{"compound": "polar o-Hf0.5Zr0.5O2 with 12.5% of the cations replaced by Sb and 3.12% of the O sites left vacant as compensation", "system": "unstressed, one Hf14Zr14Sb4O62 special quasi-random structure, single-domain, long axis labelled 1, positive 3 along the polarization relative to the fluorite parent phase", "method": "DFT-LDA", "remark": "not checked against measurements", "e31 piezoelectric coefficient [C/m²]": -1.38, "e32 piezoelectric coefficient [C/m²]": -1.49, "e15 piezoelectric coefficient [C/m²]": -0.38, "e24 piezoelectric coefficient [C/m²]": 0.76}
{"compound": "polar o-Hf0.5Zr0.5O2 with 6.25% of the cations replaced by Gd and 1.56% of the O sites left vacant as compensation", "system": "coherently strained (001) film, -3% biaxial, disorder represented by one Hf15Zr15Gd2O63 quasirandom cell, single ferroelectric domain, 1-axis long, 3-axis parallel to the fluorite-referenced polarization", "method": "DFT-LDA", "remark": "not checked against measurements", "e31 piezoelectric coefficient [C/m²]": -0.19, "e32 piezoelectric coefficient [C/m²]": -1.96, "e15 piezoelectric coefficient [C/m²]": 0.14, "e24 piezoelectric coefficient [C/m²]": 0.95}
{"compound": "polar o-ZrO2 with 25% of the cations replaced by Ce", "system": "unstressed, one Zr24Ce8O64 special quasi-random structure, single-domain, long axis labelled 1, positive 3 along the polarization relative to the fluorite parent phase", "method": "DFT (PBEsol)", "remark": "not checked against measurements; the polar phase is strongly distorted", "e31 piezoelectric coefficient [C/m²]": 2.11, "e32 piezoelectric coefficient [C/m²]": 0.23, "e15 piezoelectric coefficient [C/m²]": 0.22, "e24 piezoelectric coefficient [C/m²]": 1.01}
{"compound": "wurtzite-type Al0.67Sc0.33N doped with beryllium on 8.33% of the cation sites and oxygen on 8.33% of the anion sites", "system": "fully relaxed, single Al28Sc16Be4N44O4 SQS, single domain", "method": "r2SCAN meta-GGA", "remark": "not checked against measurements", "e31 piezoelectric coefficient [C/m²]": -0.61, "e15 piezoelectric coefficient [C/m²]": -0.19, "clamped-film piezoelectric coefficient e31,f [C/m²]": -1.98}
{"compound": "polar orthorhombic (Pca21) ZrO2 with Gd on 12.5% of the cation sites and compensating vacancies on 3.12% of the O sites", "system": "(111) film at +2% biaxial strain, one quasi-random Zr28Gd4O62 cell, single domain, axis 1 the long one and 3 along the polarization as counted from fluorite", "method": "r2SCAN meta-GGA", "remark": "not checked against measurements; the polar phase is strongly distorted; a more distorted form of the stress-free polar phase is lower", "e31 piezoelectric coefficient [C/m²]": -2.08, "e32 piezoelectric coefficient [C/m²]": -2.19, "e15 piezoelectric coefficient [C/m²]": -0.15, "e24 piezoelectric coefficient [C/m²]": 0.95}
{"compound": "polar o-ZrO2 with 3.12% of the cations replaced by Mg and 1.56% of the O sites left vacant as compensation", "system": "coherently strained (001) film, -3% biaxial, disorder represented by one Zr31MgO63 quasirandom cell, single ferroelectric domain, 1-axis long, 3-axis parallel to the fluorite-referenced polarization", "method": "DFT-LDA", "remark": "not checked against measurements", "e31 piezoelectric coefficient [C/m²]": 0.39, "e32 piezoelectric coefficient [C/m²]": -2.21, "e15 piezoelectric coefficient [C/m²]": 0.15, "e24 piezoelectric coefficient [C/m²]": 1.10}
{"compound": "Y-substituted wurtzite Al0.67Sc0.33N (8.33% cation-site substitution)", "system": "(0001) film, +3% biaxial strain, one Al28Sc16Y4N48 SQS, single-domain", "method": "r2SCAN+rVV10", "remark": "not checked against measurements", "e31 piezoelectric coefficient [C/m²]": -0.75, "e15 piezoelectric coefficient [C/m²]": -0.09, "clamped-film piezoelectric coefficient e31,f [C/m²]": -4.40}
{"compound": "B-substituted wurtzite GaN (16.7% cation-site substitution)", "system": "fully relaxed, single Ga40B8N48 SQS, single domain", "method": "r2SCAN+rVV10", "remark": "not checked against measurements", "e31 piezoelectric coefficient [C/m²]": -0.41, "e15 piezoelectric coefficient [C/m²]": -0.22, "clamped-film piezoelectric coefficient e31,f [C/m²]": -0.40}
{"compound": "polar orthorhombic (Pca21) ZrO2 with Al on 18.8% of the cation sites and compensating vacancies on 4.69% of the O sites", "system": "stress-free, one quasi-random Zr26Al6O61 cell, single domain, axis 1 the long one and 3 along the polarization as counted from fluorite", "method": "HSE06 hybrid DFT", "remark": "not checked against measurements; the polar phase is strongly distorted", "e31 piezoelectric coefficient [C/m²]": -0.74, "e32 piezoelectric coefficient [C/m²]": -0.93, "e15 piezoelectric coefficient [C/m²]": -0.03, "e24 piezoelectric coefficient [C/m²]": 1.34}
{"compound": "polar orthorhombic (Pca21) Hf0.5Zr0.5O2 with Ba on 6.25% of the cation sites and compensating vacancies on 3.12% of the O sites", "system": "(111) film at +2% biaxial strain, one quasi-random Hf15Zr15Ba2O62 cell, single domain, axis 1 the long one and 3 along the polarization as counted from fluorite", "method": "DFT-LDA", "remark": "not checked against measurements; the polar phase is strongly distorted", "e31 piezoelectric coefficient [C/m²]": -0.93, "e32 piezoelectric coefficient [C/m²]": -1.48, "e15 piezoelectric coefficient [C/m²]": 0.00, "e24 piezoelectric coefficient [C/m²]": 0.45}
{"compound": "polar orthorhombic (Pca21) ZrO2 with Al on 6.25% of the cation sites and compensating vacancies on 1.56% of the O sites", "system": "(001) film at -3% biaxial strain, one quasi-random Zr30Al2O63 cell, single domain, axis 1 the long one and 3 along the polarization as counted from fluorite", "method": "r2SCAN meta-GGA", "remark": "not checked against measurements", "e31 piezoelectric coefficient [C/m²]": -0.37, "e32 piezoelectric coefficient [C/m²]": -1.89, "e15 piezoelectric coefficient [C/m²]": -0.02, "e24 piezoelectric coefficient [C/m²]": 1.08}
{"compound": "polar o-Hf0.5Zr0.5O2 with 3.12% of the cations replaced by Ba and 1.56% of the O sites left vacant as compensation", "system": "coherently strained (001) film, -3% biaxial, disorder represented by one Zr16Hf15BaO63 quasirandom cell, single ferroelectric domain, 1-axis long, 3-axis parallel to the fluorite-referenced polarization", "method": "r2SCAN+rVV10", "remark": "not checked against measurements", "e31 piezoelectric coefficient [C/m²]": -0.64, "e32 piezoelectric coefficient [C/m²]": -2.00, "e15 piezoelectric coefficient [C/m²]": 0.00, "e24 piezoelectric coefficient [C/m²]": 0.79}